{"compound": "Ta4N5", "space_group": "I4/m, #87", "system": "one added atom of antimony, kick-out configuration on an Ta site", "method": "r2SCAN", "net Bader charge of antimony [e]": 2.05, "μ(Sb) [Bohr magnetons]": 0, "relaxation volume [Å3]": 13.4, "shortest antimony-nitrogen distance [Å]": 2.04}